Computed values

Crystal & Theory & Result \\
\hline
B migration along Si³⁺-O-Si⁴⁺ at the Si(110)/SiO2 interface under -1.2% strain (model A, across site 19, Si-O-Si angle 143°) & PET-MAD (a learned potential) & energy change in the hop 0.240 eV; migration barrier 0.721 eV \\
As-for-Si substitution at plane 3, site 4 (4-fold coordinated by Si) in a-Ti0.50Si0.50-on-Si contact sample 17 & r²SCAN (VASP, relaxed) & segregation energy from the bulk -0.319 eV; shift of the electron barrier -0.295 eV; volume added by the dopant 6.27 Å³ \\
a-Ti0.50(Si,Ge)0.50/Si0.5Ge0.5 (wide contact sample 6, dopant: Sb on Ge, plane 4, site 6, NN: 2 Ge, 2 Si) & a tunnelling model on HSE06 with spin–orbit coupling & log10 of the contact resistivity in Ω cm² -9.16 \\
phosphorus interstitial at site 2 (2 Ti, 3 Ge and 2 Si neighbours) in an amorphous Ti0.50(Si,Ge)0.50 contact layer on Si0.5Ge0.5 (sample 21) & r²SCAN (VASP, relaxed) & segregation energy from the bulk -1.37 eV; shift of the electron barrier 0.0791 eV; volume added by the dopant 17.1 Å³ \\
Ga_Si in the film at the a-Ti0.50(Si,Ge)0.50/Si0.5Ge0.5 interface (sample 11, site 1, coordination: 2 Ge, 2 Si) & r²SCAN (our DFT code, on VASP's structure) & segregation energy from the bulk -0.578 eV; shift of the electron barrier 0.138 eV \\
sample 3 of the Si/amorphous Ti0.50Si0.50 junction with Si replaced by Sn at site 4 of the film (neighbour shell of 7 Ti and 3 Si) & r²SCAN (our DFT code, unrelaxed) & segregation energy from the bulk 1.48 eV; shift of the electron barrier -0.00455 eV \\
platinum diffusion via O–Si⁴⁺–O around site 40 in model G of the -0.1%-strained SiO2/Si(110) interface (∠Si–O–Si = 165° and 133°) & PET-MAD (a learned potential) & energy change in the hop 2.98 eV; migration barrier 2.98 eV \\
jump of potassium along O–Si(IV)–O around site 16 in model D of amorphous SiO2 (∠Si–O–Si = 115° and 123°) & r²SCAN (CP2K, relaxed) & formation energy relative to the atom in crystalline Si -5.23 eV; energy change in the hop 0.822 eV \\
Σ5 twist (100) grain boundary in Co, second form, with S in hole 1 and B in hole 2 and B for its roomy atom & PET-OMATPES (a learned potential) & segregation energy per defect -1.61 eV; boundary energy -0.897 J/m²; excess volume 1.00 Å \\
pathway for Ga(NH2) insertion into the H3Si-SnH3 bond & OrbMol (a learned potential, on PBE0 structures) & insertion barrier 116.88 kJ/mol; reaction energy -6.20 kJ/mol \\
H migration in charge state +1 along the Si⁰–Si²⁺–O path at the Si(001)/SiO2 interface (model A, entry 20, Si–Si bond length 2.36 Å, Si–O–Si bond angle 139°) & HSE06 & formation energy relative to the atom in crystalline Si and a host with the same charge -1.38 eV; energy change in the hop -0.168 eV; migration barrier 1.66 eV \\
oxygen on V(110), after 300 L of O2 at 700 K & PET-MAD (a learned potential) & adsorption energy of the last O atoms -3.83 eV; mean O adsorption energy -5.50 eV \\